First-principles data

2H-WSe2 (P6_3/mmc), -1.6% [1-100] uniaxial strain
functional: vdW-DF-cx
lowest optical phonon frequency at Γ (imaginary shown as negative): 20.97 cm⁻¹